Relaxed structures from a DFT study of interstitial Fe at the Frank partial of vacancy type in Si (Fd-3m)

They can include metastable forms and reference structures, such as a clean host or a free molecule. Learned potentials proposed many of the starting structures, and made any amorphous part.

The defect in the dipole's cell (FeSi616, charge +2, net moment 1.5 μB), relaxed in r2SCAN:
617
Lattice="21.269 -20.057 -2.2998 19.0102 20.057 1.6686 0 0 15.3992" pbc="T T T"
Si 34.025 -6.049 -0.576
Si 34.042 -3.654 -0.593
Si 36.276 -2.79 -0.606
Si 31.844 -7.044 -0.544
Si 29.521 -3.199 -0.531
Si 29.803 -0.745 -0.531
Si 22.991 -13.393 -0.355
Si 23.017 -11.043 -0.361
Si 29.708 -10.601 -0.44
Si 25.244 -10.18 -0.39
Si 25.265 -7.827 -0.389
Si 20.735 -7.298 -0.357
Si 27.45 -6.838 -0.425
Si 20.726 -4.989 -0.357
Si 27.46 -4.476 -0.399
Si 22.93 -4.221 -0.365
Si 18.6 -1.14 -0.382
Si 18.437 -17.278 -0.324
Si 20.709 -16.526 -0.336
Si 20.736 -14.176 -0.332
Si 16.19 -13.315 -0.291
Si 16.198 -10.952 -0.287
Si 18.48 -10.338 -0.324
Si 18.494 -8.017 -0.335
Si 14.014 -6.879 -0.291
Si 14.028 -4.544 -0.331
Si 16.334 -4.169 -0.348
Si 22.837 -1.934 -0.341
Si 24.979 -1.136 -0.311
Si 11.758 -9.71 -0.188
Si 11.723 -7.322 -0.159
Si 24.949 1.129 -0.207
Si 7.352 -6.052 -0.079
Si 27.264 1.348 -0.05
Si 7.384 -3.635 -0.038
Si 9.653 -2.885 -0.045
Si 0.568 0.391 0.031
Si 2.816 -0.382 0.051
Si 7.306 0.439 0.134
Si 9.541 -0.349 0.243
Si 32.916 -2.874 1.335
Si 13.174 -1.367 1.27
Si 33.03 -0.438 1.251
Si 39.701 -0.382 1.317
Si 30.834 0.416 1.256
Si 37.454 0.394 1.301
Si 30.714 -6.336 1.397
Si 30.74 -3.91 1.37
Si 15.452 -1.138 1.422
Si 30.636 2.959 1.407
Si 32.908 3.673 1.389
Si 32.926 6.091 1.422
Si 26.366 -13.262 1.543
Si 26.391 -10.887 1.531
Si 28.572 -9.89 1.493
Si 28.606 -7.502 1.489
Si 24.113 -7.151 1.544
Si 26.296 -3.881 1.548
Si 19.643 -1.92 1.536
Si 15.426 1.129 1.522
Si 28.554 7.364 1.499
Si 28.518 9.75 1.527
Si 21.858 -17.288 1.587
Si 24.117 -16.492 1.577
Si 17.319 -14.122 1.627
Si 24.138 -14.13 1.567
Si 19.595 -13.424 1.598
Si 19.618 -11.084 1.597
Si 21.872 -10.322 1.569
Si 15.108 -10.091 1.645
Si 21.887 -7.989 1.566
Si 15.102 -7.746 1.629
Si 17.393 -7.239 1.592
Si 17.413 -4.938 1.577
Si 24.109 -4.824 1.557
Si 19.635 -4.228 1.569
Si 12.958 -3.654 1.592
Si 21.8 -1.157 1.58
Si 21.753 1.146 1.635
Si 17.535 1.948 1.589
Si 23.956 4.176 1.637
Si 26.256 4.566 1.632
Si 26.268 6.903 1.604
Si 21.782 8.037 1.648
Si 21.795 10.357 1.649
Si 24.075 10.982 1.616
Si 24.087 13.344 1.629
Si 12.833 -10.638 1.72
Si 26.093 -1.586 1.674
Si 23.915 1.896 1.702
Si 17.355 4.228 1.673
Si 12.767 4.42 1.739
Si 19.556 5.004 1.658
Si 19.543 7.312 1.672
Si 14.985 7.806 1.715
Si 15.017 10.167 1.721
Si 17.244 11.041 1.69
Si 17.273 13.394 1.692
Si 19.529 14.185 1.668
Si 19.558 16.536 1.678
Si 21.83 17.291 1.668
Si 8.406 -6.994 1.83
Si 10.652 -6.366 1.791
Si 10.654 -3.947 1.838
Si 12.795 6.8 1.757
Si 10.553 10.602 1.774
Si 3.969 -3.551 1.917
Si 6.24 -2.802 1.904
Si 10.687 3.144 1.934
Si 6.226 3.658 1.94
Si 6.236 6.051 1.915
Si 8.414 7.051 1.882
Si 6.192 -0.39 2.034
Si 27.726 0.103 1.985
Si 3.953 0.406 1.988
Si 3.991 2.798 1.951
Si 10.558 0.679 2.224
Si 29.719 -0.678 3.025
Si 12.601 -0.119 3.138
Si 36.278 -2.792 3.247
Si 36.335 -0.398 3.225
Si 34.11 0.409 3.201
Si 31.856 -7.059 3.321
Si 34.031 -6.053 3.28
Si 34.043 -3.658 3.266
Si 29.588 -3.152 3.28
Si 34.038 2.825 3.3
Si 36.305 3.571 3.279
Si 29.709 -10.602 3.412
Si 27.473 -6.806 3.425
Si 27.505 -4.429 3.444
Si 16.463 -1.896 3.359
Si 14.216 1.585 3.441
Si 29.624 3.992 3.367
Si 29.624 6.41 3.402
Si 31.87 7.03 3.362
Si 18.439 -17.277 3.53
Si 20.711 -16.524 3.516
Si 20.739 -14.173 3.519
Si 22.995 -13.387 3.496
Si 23.023 -11.035 3.489
Si 18.476 -10.341 3.526
Si 25.252 -10.167 3.461
Si 18.489 -8.021 3.515
Si 25.282 -7.808 3.46
Si 20.729 -7.302 3.494
Si 20.72 -4.994 3.493
Si 14.028 -4.543 3.518
Si 16.335 -4.168 3.5
Si 22.92 -4.222 3.487
Si 22.761 -1.94 3.532
Si 18.613 -1.139 3.45
Si 18.564 1.163 3.503
Si 20.713 1.93 3.549
Si 25.175 7.774 3.532
Si 25.168 10.119 3.53
Si 27.441 10.676 3.468
Si 16.184 -13.32 3.559
Si 16.195 -10.957 3.563
Si 14.014 -6.878 3.558
Si 24.87 -1.119 3.588
Si 27.32 3.678 3.561
Si 13.97 3.872 3.638
Si 20.654 4.238 3.574
Si 16.159 4.821 3.608
Si 22.872 4.953 3.562
Si 16.154 7.149 3.631
Si 22.888 7.254 3.563
Si 18.38 7.995 3.602
Si 18.397 10.329 3.609
Si 20.65 11.098 3.58
Si 13.899 13.263 3.647
Si 20.676 13.438 3.588
Si 16.127 14.134 3.62
Si 22.951 14.144 3.561
Si 16.15 16.498 3.619
Si 18.408 17.298 3.607
Si 11.756 -9.71 3.662
Si 11.722 -7.322 3.691
Si 24.851 1.148 3.683
Si 11.659 7.494 3.695
Si 11.694 9.887 3.695
Si 13.874 10.885 3.653
Si 7.351 -6.052 3.771
Si 7.384 -3.635 3.812
Si 9.653 -2.885 3.805
Si 27.128 1.382 3.847
Si 9.555 6.321 3.806
Si 2.814 -0.383 3.901
Si 0.566 0.391 3.883
Si 7.362 2.874 3.868
Si 9.543 3.89 3.854
Si 7.307 0.439 3.985
Si 9.543 -0.349 4.094
Si 30.733 0.371 4.993
Si 13.184 -1.367 5.117
Si 32.965 -0.428 5.082
Si 30.711 -6.321 5.244
Si 30.73 -3.89 5.214
Si 32.907 -2.866 5.186
Si 39.704 -0.382 5.173
Si 37.46 0.395 5.162
Si 30.619 2.915 5.247
Si 32.888 3.661 5.236
Si 28.572 -9.885 5.342
Si 28.609 -7.496 5.338
Si 15.465 -1.138 5.267
Si 32.92 6.08 5.271
Si 28.55 7.36 5.347
Si 21.859 -17.288 5.438
Si 24.117 -16.491 5.427
Si 24.138 -14.129 5.417
Si 19.592 -13.424 5.447
Si 26.366 -13.26 5.392
Si 19.617 -11.084 5.446
Si 26.393 -10.884 5.38
Si 21.872 -10.321 5.418
Si 21.889 -7.988 5.414
Si 17.387 -7.243 5.442
Si 24.116 -7.145 5.39
Si 17.407 -4.943 5.427
Si 24.114 -4.818 5.401
Si 19.626 -4.231 5.419
Si 26.303 -3.867 5.384
Si 12.96 -3.653 5.441
Si 19.601 -1.923 5.396
Si 21.743 -1.153 5.448
Si 15.433 1.129 5.362
Si 17.543 1.946 5.423
Si 28.517 9.748 5.375
Si 17.315 -14.124 5.475
Si 15.104 -10.095 5.494
Si 15.098 -7.749 5.478
Si 26.071 -1.575 5.522
Si 21.691 1.148 5.498
Si 17.355 4.226 5.519
Si 23.941 4.187 5.492
Si 26.244 4.577 5.476
Si 19.555 5.002 5.504
Si 26.26 6.912 5.453
Si 19.543 7.31 5.518
Si 21.782 8.035 5.492
Si 21.795 10.356 5.496
Si 17.244 11.04 5.54
Si 24.074 10.984 5.461
Si 24.086 13.345 5.476
Si 17.272 13.394 5.542
Si 19.527 14.184 5.519
Si 19.555 16.535 5.53
Si 21.829 17.29 5.519
Si 12.83 -10.642 5.569
Si 10.653 -6.365 5.64
Si 23.831 1.915 5.578
Si 12.768 4.422 5.589
Si 12.795 6.803 5.609
Si 14.986 7.806 5.566
Si 15.016 10.167 5.572
Si 10.559 10.594 5.632
Si 8.408 -6.994 5.679
Si 10.655 -3.946 5.688
Si 8.415 7.051 5.733
Si 3.969 -3.553 5.767
Si 6.24 -2.803 5.754
Si 27.685 0.132 5.841
Si 3.952 0.406 5.838
Si 3.991 2.798 5.801
Si 10.689 3.144 5.784
Si 6.226 3.658 5.79
Si 6.237 6.051 5.765
Si 6.19 -0.39 5.885
Si 10.566 0.678 6.074
Si 29.696 -0.66 6.852
Si 12.611 -0.117 6.986
Si 34.07 0.407 7.033
Si 34.025 -6.046 7.131
Si 34.031 -3.651 7.118
Si 29.575 -3.13 7.128
Si 36.268 -2.79 7.101
Si 36.307 -0.395 7.07
Si 34.027 2.823 7.145
Si 36.298 3.569 7.128
Si 31.846 -7.041 7.173
Si 16.452 -1.898 7.219
Si 29.615 3.98 7.205
Si 29.62 6.4 7.248
Si 31.864 7.025 7.21
Si 22.993 -13.388 7.345
Si 23.022 -11.036 7.338
Si 29.711 -10.603 7.259
Si 25.251 -10.166 7.309
Si 25.281 -7.806 7.306
Si 20.726 -7.305 7.341
Si 27.47 -6.801 7.27
Si 20.716 -4.997 7.341
Si 27.502 -4.422 7.285
Si 22.916 -4.224 7.331
Si 18.598 -1.139 7.319
Si 14.23 1.585 7.289
Si 27.441 10.675 7.316
Si 18.434 -17.278 7.378
Si 20.708 -16.525 7.365
Si 20.737 -14.174 7.367
Si 16.181 -13.322 7.407
Si 16.192 -10.959 7.412
Si 18.474 -10.343 7.375
Si 18.486 -8.023 7.364
Si 14.012 -6.88 7.408
Si 14.026 -4.545 7.368
Si 16.332 -4.17 7.351
Si 22.735 -1.944 7.38
Si 24.838 -1.12 7.425
Si 18.527 1.163 7.36
Si 20.665 1.935 7.409
Si 27.306 3.699 7.404
Si 20.644 4.243 7.426
Si 22.86 4.964 7.415
Si 22.881 7.263 7.415
Si 25.166 7.788 7.377
Si 25.164 10.129 7.377
Si 20.651 11.095 7.429
Si 20.675 13.436 7.437
Si 22.952 14.141 7.412
Si 11.755 -9.711 7.511
Si 11.721 -7.323 7.541
Si 24.799 1.147 7.527
Si 13.973 3.871 7.488
Si 16.162 4.818 7.458
Si 16.156 7.147 7.481
Si 11.659 7.493 7.549
Si 18.382 7.993 7.451
Si 18.398 10.327 7.458
Si 13.875 10.884 7.506
Si 13.9 13.262 7.503
Si 16.127 14.133 7.474
Si 16.147 16.498 7.474
Si 18.406 17.297 7.46
Si 7.352 -6.052 7.62
Si 11.695 9.886 7.553
Si 7.385 -3.635 7.661
Si 9.654 -2.885 7.655
Si 0.567 0.391 7.737
Si 27.066 1.414 7.67
Si 7.362 2.873 7.717
Si 9.544 3.89 7.703
Si 9.556 6.32 7.656
Si 2.815 -0.383 7.754
Si 7.309 0.438 7.833
Si 9.545 -0.349 7.942
Si 30.724 0.376 8.847
Si 32.958 -0.421 8.941
Si 32.897 -2.855 9.045
Si 13.178 -1.365 8.97
Si 39.692 -0.382 9.021
Si 37.441 0.394 9.007
Si 30.697 -6.298 9.1
Si 30.704 -3.851 9.084
Si 15.456 -1.138 9.125
Si 30.609 2.918 9.095
Si 32.881 3.66 9.083
Si 32.915 6.079 9.119
Si 26.366 -13.262 9.24
Si 26.392 -10.887 9.227
Si 28.573 -9.889 9.187
Si 28.606 -7.501 9.18
Si 24.11 -7.148 9.235
Si 24.109 -4.819 9.246
Si 26.296 -3.869 9.223
Si 15.43 1.129 9.225
Si 28.548 7.357 9.194
Si 28.517 9.746 9.224
Si 21.858 -17.288 9.285
Si 24.117 -16.492 9.275
Si 17.314 -14.124 9.324
Si 24.138 -14.13 9.266
Si 19.591 -13.425 9.297
Si 19.616 -11.085 9.295
Si 21.87 -10.322 9.266
Si 15.104 -10.095 9.344
Si 21.885 -7.989 9.261
Si 15.098 -7.75 9.328
Si 17.388 -7.244 9.292
Si 17.407 -4.943 9.277
Si 19.627 -4.232 9.269
Si 12.959 -3.653 9.291
Si 19.61 -1.924 9.256
Si 21.756 -1.155 9.313
Si 21.657 1.147 9.345
Si 17.54 1.947 9.293
Si 23.932 4.192 9.34
Si 26.228 4.611 9.308
Si 26.251 6.935 9.295
Si 21.782 8.037 9.348
Si 21.795 10.357 9.349
Si 24.075 10.981 9.315
Si 24.087 13.343 9.328
Si 12.829 -10.642 9.418
Si 26.042 -1.576 9.351
Si 23.787 1.92 9.418
Si 17.354 4.227 9.374
Si 12.77 4.418 9.439
Si 19.554 5.003 9.36
Si 19.543 7.311 9.372
Si 14.987 7.804 9.416
Si 15.017 10.166 9.424
Si 17.245 11.039 9.39
Si 17.273 13.393 9.394
Si 19.528 14.183 9.369
Si 19.557 16.534 9.38
Si 21.83 17.29 9.368
Si 8.407 -6.995 9.529
Si 10.652 -6.366 9.49
Si 10.654 -3.947 9.538
Si 12.797 6.799 9.46
Si 10.554 10.606 9.484
Si 3.97 -3.553 9.617
Si 6.241 -2.803 9.604
Si 27.608 0.172 9.626
Si 10.688 3.143 9.634
Si 6.227 3.658 9.639
Si 6.237 6.051 9.614
Si 8.415 7.051 9.581
Si 6.194 -0.39 9.733
Si 3.956 0.406 9.687
Si 3.992 2.798 9.65
Si 10.561 0.678 9.924
Si 29.574 -0.664 10.633
Si 12.603 -0.118 10.839
Si 36.272 -2.79 10.948
Si 36.302 -0.396 10.925
Si 34.062 0.415 10.89
Si 31.841 -7.039 11.018
Si 34.022 -6.045 10.981
Si 34.036 -3.649 10.965
Si 29.477 -3.154 11.007
Si 34.021 2.828 10.994
Si 36.295 3.569 10.977
Si 29.708 -10.6 11.108
Si 27.446 -6.85 11.111
Si 27.462 -4.493 11.128
Si 16.454 -1.897 11.071
Si 14.22 1.583 11.144
Si 29.606 3.981 11.053
Si 29.618 6.401 11.098
Si 31.863 7.025 11.058
Si 18.436 -17.277 11.225
Si 20.708 -16.527 11.213
Si 20.735 -14.177 11.216
Si 22.99 -13.394 11.194
Si 23.015 -11.044 11.187
Si 18.475 -10.343 11.225
Si 25.241 -10.183 11.157
Si 18.488 -8.023 11.214
Si 25.262 -7.831 11.152
Si 20.728 -7.305 11.191
Si 20.718 -4.997 11.191
Si 14.027 -4.544 11.218
Si 16.334 -4.169 11.202
Si 22.919 -4.227 11.181
Si 22.766 -1.946 11.244
Si 18.601 -1.139 11.173
Si 18.545 1.164 11.226
Si 27.289 3.752 11.229
Si 25.172 7.778 11.24
Si 25.167 10.122 11.234
Si 27.441 10.674 11.166
Si 16.18 -13.323 11.257
Si 16.193 -10.959 11.261
Si 14.013 -6.879 11.258
Si 24.88 -1.128 11.29
Si 20.689 1.934 11.284
Si 13.972 3.87 11.339
Si 20.648 4.241 11.281
Si 16.16 4.819 11.31
Si 22.865 4.961 11.272
Si 16.156 7.147 11.332
Si 22.884 7.261 11.27
Si 18.382 7.994 11.303
Si 18.399 10.327 11.309
Si 20.652 11.097 11.281
Si 20.677 13.436 11.288
Si 16.125 14.135 11.323
Si 22.953 14.141 11.262
Si 16.147 16.499 11.321
Si 18.406 17.297 11.308
Si 11.757 -9.711 11.361
Si 11.722 -7.322 11.391
Si 24.75 1.14 11.357
Si 26.993 1.486 11.438
Si 11.659 7.494 11.397
Si 11.694 9.888 11.4
Si 13.874 10.886 11.355
Si 13.897 13.265 11.352
Si 7.352 -6.053 11.47
Si 7.385 -3.636 11.511
Si 9.654 -2.886 11.505
Si 9.556 6.321 11.505
Si 2.815 -0.383 11.6
Si 0.567 0.391 11.58
Si 7.362 2.874 11.567
Si 9.544 3.891 11.553
Si 7.308 0.439 11.683
Si 9.543 -0.349 11.793
Si 30.699 0.404 12.691
Si 13.175 -1.366 12.821
Si 32.943 -0.421 12.797
Si 37.454 0.395 12.849
Si 30.681 -6.31 12.94
Si 30.708 -3.846 12.925
Si 32.898 -2.853 12.887
Fe 29.245 -1.339 12.863
Si 39.701 -0.382 12.867
Si 32.875 3.658 12.934
Si 28.569 -9.893 13.04
Si 28.591 -7.506 13.033
Si 15.454 -1.138 12.974
Si 30.594 2.923 12.956
Si 32.914 6.079 12.968
Si 28.552 7.36 13.046
Si 21.858 -17.289 13.135
Si 24.117 -16.493 13.125
Si 24.137 -14.131 13.116
Si 19.592 -13.425 13.146
Si 26.365 -13.264 13.091
Si 19.616 -11.086 13.145
Si 26.388 -10.889 13.078
Si 21.869 -10.325 13.117
Si 21.886 -7.992 13.112
Si 17.392 -7.241 13.142
Si 24.113 -7.158 13.087
Si 17.411 -4.941 13.127
Si 24.104 -4.831 13.1
Si 19.632 -4.229 13.12
Si 26.3 -3.908 13.071
Si 12.958 -3.654 13.142
Si 19.618 -1.922 13.106
Si 26.215 -1.595 13.145
Si 15.427 1.129 13.074
Si 17.537 1.947 13.145
Si 28.517 9.747 13.074
Si 17.316 -14.122 13.173
Si 15.108 -10.091 13.194
Si 15.101 -7.746 13.178
Si 21.765 -1.155 13.162
Si 21.707 1.148 13.219
Si 17.355 4.228 13.225
Si 23.947 4.188 13.194
Si 26.249 4.579 13.189
Si 19.555 5.003 13.211
Si 26.261 6.914 13.163
Si 19.544 7.312 13.223
Si 21.783 8.037 13.2
Si 21.795 10.357 13.2
Si 17.245 11.04 13.24
Si 24.076 10.982 13.167
Si 24.088 13.343 13.178
Si 17.274 13.394 13.242
Si 19.529 14.184 13.218
Si 19.558 16.535 13.228
Si 21.83 17.29 13.217
Si 12.834 -10.637 13.269
Si 10.652 -6.366 13.34
Si 27.751 0.265 13.32
Si 23.855 1.914 13.303
Si 12.768 4.42 13.289
Si 12.796 6.799 13.308
Si 14.986 7.806 13.265
Si 15.017 10.167 13.271
Si 10.553 10.606 13.332
Si 8.407 -6.994 13.379
Si 10.654 -3.947 13.388
Si 8.414 7.052 13.431
Si 3.97 -3.552 13.466
Si 6.241 -2.803 13.453
Si 3.953 0.406 13.536
Si 3.991 2.799 13.5
Si 10.687 3.144 13.484
Si 6.227 3.658 13.489
Si 6.236 6.051 13.463
Si 6.191 -0.39 13.583
Si 10.559 0.679 13.773
Si 12.6 -0.118 14.688
Si 34.085 0.416 14.728
Si 36.319 -0.396 14.762
Si 34.029 2.829 14.841
Si 36.3 3.57 14.825
Si 16.453 -1.898 14.919
Si 29.626 4.005 14.913
Si 31.872 7.032 14.91
Si 14.218 1.584 14.993
Si 29.626 6.419 14.953
Si 27.442 10.675 15.016
Si 18.546 1.162 15.072
Si 20.691 1.933 15.13
Si 27.331 3.673 15.11
Si 20.653 4.241 15.13
Si 22.872 4.959 15.121
Si 22.886 7.259 15.12
Si 25.173 7.778 15.091
Si 25.168 10.122 15.084
Si 20.651 11.097 15.13
Si 20.677 13.437 15.137
Si 22.953 14.142 15.112
Si 13.97 3.871 15.188
Si 16.159 4.82 15.159
Si 16.155 7.149 15.181
Si 11.659 7.493 15.245
Si 18.381 7.995 15.153
Si 11.695 9.885 15.245
Si 18.398 10.328 15.159
Si 13.874 10.885 15.202
Si 13.9 13.263 15.197
Si 16.128 14.134 15.17
Si 16.151 16.498 15.168
Si 18.408 17.298 15.157
Si 7.361 2.874 15.417
Si 9.543 3.891 15.403
Si 9.555 6.322 15.354
